r²SCAN predicts that Sr₄TiO₆ (R3̄c, no. 167) has a G of 59 GPa and an E of 150 GPa.
r²SCAN+rVV10 predicts that Ge5O(AsO4)6 (R-3c) has a net magnetic moment μ of 0.00 μ_B/atom.